r2SCAN+rVV10 run on otherwise H-covered Ge(001)-2×1, reaction SnH3* + H* → SnH2* + H2(g) (elimination from an adsorbed fragment; the group's H leaves with the other site's H) at the two atoms of one dimer (Ge-SnH3 and Ge-H), 2.56 nm² cell finished: ΔZPE‡ = -0.05 eV
r2SCAN+rVV10 run on otherwise clean InN(10-10), reaction OH* + H* → O* + H2(g) (elimination from an adsorbed fragment; the group's H leaves with the other site's H) at two bonded surface atoms (In-OH and N-H), 1.61 nm² cell (remark: the surface rearranged as it relaxed) finished: ZPE correction to the activation barrier, measured from the start of the path = -0.28 eV
r2SCAN+rVV10 run on α-cristobalite SiO2(101) at a hydroxyl coverage of 4.9 nm⁻² (one OH per silanol Si), reaction O-Ta(NMe2)4* → O-TaH(NMe2)3* + MeN=CH2 (β-hydride elimination; following O-H* + Ta(NMe2)5 → O-Ta(NMe2)4* + HNMe2; the grafted Ta is bonded to one O of the surface), lateral cell size 1.63 nm² (remark: the saddle may be that of another motion) finished: ΔZPE‡ = -0.14 eV
r2SCAN+rVV10 run on bare HfO2(-111) (monoclinic), reaction SiMe3(NHSiMe3) → SiMe3* + NHSiMe3* (dissociative adsorption), lateral cell size 1.31 nm² finished: ZPE(TS) − ZPE(adsorbed reactants) = -0.02 eV, ΔZPE‡ relative to the separated reactants = 0.01 eV, zero-point vibrational energy (ZPVE) correction to the adsorption energy prior to reaction = 0.03 eV, ZPE correction to the reaction energy, separated reactants to product = 0.03 eV